{"formula": "rhombohedral PaOBr2", "sg": "R3m, #160", "xc": "HSE06", "calculated energy band gap [eV]": 1.88}
{"formula": "CsCd3Br7", "sg": "C2/m", "xc": "HSE06", "calculated energy band gap [eV]": 3.03}